Simulation summary

crystal & symmetry & theory & remark & energy relative to the Pmc21 order [meV/atom] \\
\hline
MgZnO2 & P3m1 & PBEsol & - & 2.406 \\
InGaAsP & P1 & HSE03 & doubtful: it includes the strain energy of another functional's geometry & 15.98 \\